Calculated properties

K8SnSi3O12 [Pm] | r2SCAN (remark: doubtful: the cell and its end members may not have kept one structure) | excess enthalpy over a mechanical mixture of Pnma K2SnO3 and Pnma K2SiO3: 37.57 meV per atom